When cubic Y6Ga2O (space group Fm-3m) is calculated with GGA-PBEsol (remark: without LO-TO splitting), the top optical phonon is 396 cm⁻¹.